Computed values

With HSE12s, we obtain for a (001)-oriented C1 In2 Ti4 surface [I4<sub>1</sub>/amd, #141] (19.1-Å-thick slab) (remark: doubtful: it includes the strain energy of another functional's geometry) a surface energy of 1.2 J/m².

With r2SCAN, we obtain for a (10-10)-oriented In1 Ti5 surface [P-62m, #189] (13.1-Å-thick slab) a surface energy of 2.2 J/m².

Calculations on the (100) surface of BaMg2AgSi [I4mm] (6.8 Å film) with vdW-DF2 (remark: doubtful: it includes the strain energy of another functional's geometry) yield a surface energy of 0.7 J/m².

Calculations on the (100) surface of HfZrAg [I4mm] (6.4 Å film) with TM (remark: doubtful: it includes the strain energy of another functional's geometry) yield a surface energy of 2.2 J/m².

Calculations on a (10-11)-oriented Cr6 Ta7 surface [R-3m, #166] (8.4-Å-thick slab) with PBEsol yield a surface energy of 3.3 J/m².

Calculations on a (001)-oriented Al1 Pd8 surface [I4/mmm, #139] (7.7-Å-thick slab) with vdW-DF (remark: doubtful: it includes the strain energy of another functional's geometry) yield a surface energy of 1.4 J/m².

Calculations on a (001)-oriented Ir1 Pd8 surface [I4/mmm, #139] (7.7-Å-thick slab) with SevenNet-0 (machine-learned potential) yield a surface energy of 1.3 J/m².

With HSE06, we obtain for the (010) surface of WMoIrAg [Pmm2] (11.2 Å film) (remark: doubtful: it includes the strain energy of another functional's geometry) a surface energy of 2.2 J/m².

Calculations on a (311)-oriented L12 Fe<sub>3</sub>Pt surface [Pm-3m, #221] (5.5-Å-thick slab) with PET-OMat-S (machine-learned potential) yield a surface energy of 2.2 J/m².

Calculations on a (110)-oriented Ga1 Zn4 Zr5 surface [P4/mmm, #123] (6.5-Å-thick slab) with PET-MAD-S 1.6 (machine-learned potential) yield a surface energy of 1.8 J/m².

With PET-OMat-S+D3(BJ) (machine-learned potential), we obtain for a (010)-oriented Al4 As3 In1 Sb2 surface [Cm, #8] (6.3-Å-thick slab) a surface energy of 0.8 J/m².

Calculations on a (100)-oriented Mo1 Nb1 W4 surface [C2/m, #12] (3.9-Å-thick slab) with r2SCAN yield a surface energy of 3.5 J/m².

With PBEsol, we obtain for a (10-10)-oriented Cu2 Ni1 Pd1 surface [R-3m, #166] (5.2-Å-thick slab) a surface energy of 2.0 J/m².

With GAM, we obtain for a (10-11)-oriented As1 Li1 Sn1 surface [R-3m, #166] (7.2-Å-thick slab) a surface energy of 0.2 J/m².

With PBEsol, we obtain for a (010)-oriented Ir1 V9 surface [C2/m, #12] (8.4-Å-thick slab) a surface energy of 2.9 J/m².

With MACE-MPA-0 (machine-learned potential), we obtain for a (10-10)-oriented Cl6 Li1 Rb2 Ti1 surface [P-3m1, #164] (18.1-Å-thick slab) a surface energy of 0.1 J/m².

With optB88-vdW, we obtain for a (100)-oriented Ge1 La1 Ta1 surface [P4/nmm, #129] (4.0-Å-thick slab) (remark: doubtful: it includes the strain energy of another functional's geometry) a surface energy of 1.7 J/m².

Calculations on a (10-10)-oriented Au3 Sr1 surface [R-3m, #166] (12.1-Å-thick slab) with PET-OMAD-S (machine-learned potential) yield a surface energy of 0.8 J/m².

With r2SCAN, we obtain for a (110)-oriented Rh1 Ru1 V1 Zn1 surface [F-43m, #216] (8.4-Å-thick slab) a surface energy of 2.5 J/m².

With HSE06, we obtain for a (311)-oriented A15 W surface (5.1-Å-thick slab) (remark: doubtful: it includes the strain energy of another functional's geometry) a surface energy of 4.0 J/m². In experiments on W (Im-3m), the mean surface energy is 2.8 J/m² (solid-vapor surface).

With r2SCAN+SOC, we obtain for a (100)-oriented Sn1 Ta8 surface [I4/mmm, #139] (9.8-Å-thick slab) (remark: doubtful: it includes the strain energy of another functional's geometry) a surface energy of 3.1 J/m².

With mBEEF, we obtain for a (10-10)-oriented Ga2 In1 Ni2 surface [P-3m1, #164] (11.0-Å-thick slab) (remark: doubtful: it includes the strain energy of another functional's geometry) a surface energy of 1.5 J/m².

With SevenNet-l3i5 (machine-learned potential), we obtain for a (100)-oriented La1 P2 Rh2 surface [P4/nmm, #129] (8.3-Å-thick slab) a surface energy of 0.9 J/m².

Calculations on a (010)-oriented Cd2 Hg1 Te3 surface [Imm2, #44] (13.8-Å-thick slab) with PBEsol yield a surface energy of 0.3 J/m².

Calculations on a (010)-oriented Ca1 Cu2 Ga1 Ge1 surface [Imm2, #44] (12.2-Å-thick slab) with HSE06 (remark: doubtful: it includes the strain energy of another functional's geometry) yield a surface energy of 1.1 J/m².

Calculations on a (100)-oriented Br4 Ca1 K2 surface [C2/m, #12] (18.3-Å-thick slab) with r2SCAN+D3(BJ)-ATM yield a surface energy of 0.2 J/m².

With PET-MAD-S 1.6 (machine-learned potential), we obtain for a (11-20)-oriented F6 Pb1 Pd1 surface [R-3m, #166] (3.7-Å-thick slab) a surface energy of 0.3 J/m².

Calculations on a (11-20)-oriented Ag1 Co3 Ir2 surface [P3m1, #156] (4.0-Å-thick slab) with SevenNet-0 (machine-learned potential) yield a surface energy of 2.0 J/m².

With HSE06, we obtain for a (010)-oriented Al1 As3 In4 P2 surface [Cm, #8] (4.2-Å-thick slab) a surface energy of 0.5 J/m².

With PET-OMat-S (machine-learned potential), we obtain for a (100)-oriented Ni5 Ru4 V4 surface [I4/m, #87] (9.2-Å-thick slab) a surface energy of 2.8 J/m².

With r2SCAN, we obtain for a (100)-oriented Cd1 S2 Zn1 surface [Pmn2<sub>1</sub>, #31] (7.9-Å-thick slab) a surface energy of 0.4 J/m².

Calculations on a (100)-oriented Cu1 Sr1 Zn3 surface [Cmcm, #63] (12.0-Å-thick slab) with optPBE-vdW (remark: doubtful: it includes the strain energy of another functional's geometry) yield a surface energy of 0.8 J/m².